DFT results

crystal; symmetry; system; theory; result; experiment
Ca₂LaY₅Te₈; R3̄m; -; r²SCAN+rVV10; "shear modulus G 28 GPa; Young's modulus 72 GPa"; -
BaSr₈La₃O₁₂; P4/mmm; -; r2SCAN; bulk modulus K 102 GPa; -
Ge₂SiAs₃; C2/m; -; TASK; calculated TASK lowest direct band gap minus fundamental band gap 0.00 eV; -
mercury telluride; Pnma; -; r²SCAN+rVV10; heat of formation -0.09 eV per atom; HgTe (F-43m): formation enthalpy -7.6 kcal/mol (298 K)
Hf3Pd; Cmcm; -; r2SCAN; "current spin polarisation (positive for majority spin) 0.00 %; lowest intraband plasma frequency over all polarization directions 1.97 eV; maximum plasma frequency over all directions 2.98 eV; ρ × λ 20.8 10⁻¹⁶ Ω m²; best-axis resistivity scaling figure of merit ρ_0 × λ 13.9 10⁻¹⁶ Ω m²; ρλ along the worst axis 29.8 10⁻¹⁶ Ω m²"; -
LaInBiSb; P21/m; (11-2) surface; r²SCAN+rVV10; surface formation energy 0.70 J m⁻²; -
Co2Al4O9; P-3c1; temperature: 300; HSE06; lattice thermal conductivity along the c axis at room temperature (BTE, HSE06) 35.31 W m⁻¹ K⁻¹; -
CsSr₂LaNi₈P₈; P4/nmm; -; r2SCAN; "current spin polarisation (positive for majority spin) 0.00 %; lowest intraband plasma frequency over all polarization directions 0.19 eV; maximum plasma frequency over all directions 4.99 eV; ρ × λ 14.1 10⁻¹⁶ Ω m²; best-axis resistivity scaling figure of merit ρ_0 × λ 9.4 10⁻¹⁶ Ω m²; √⟨v_F²⟩ 4.39 10⁵ m/s"; -
ordered ZnGe₀.₅Si₀.₅As₂(101); I4̄; -; r2SCAN; surface formation energy 0.79 J m⁻²; -
Heusler ScPd₂Sn; Fm3̄m; -; r²SCAN+rVV10; net spin moment 0.00 μ_B/atom; -
molybdenum disilicide; Pnma; -; r2SCAN; "density 5.98 g/cc; decomposition energy ΔE_d (compound minus competing phases) 8 meV atom⁻¹; cohesive energy per atom 5.45 eV per atom; DOS(E_F) 0.07 per eV per atom"; MoSi2 (tetragonal, I4/mmm): density 6.2 g/cm³ (293 K)
H2Xe; R-3m; no spin; r²SCAN+rVV10; volume per atom 24.2 Å³/atom; -